First-principles data

Compound  Case  Functional  Remark  E_f at the electrode's Fermi level vs. hcp Mg and hcp Hf [eV]
Mg on Hf's site in a stack of monoclinic HfO2(010) between Mo(110) electrodes  2.8 Å from the outermost electrode layer at interface 1, site with 1 Mo + 5 O nearest neighbours, areal density 9.4×10¹³ cm⁻²  GGA-PBEsol  one site in one model; includes another atom's leaving its site; not checked against measurements  1.16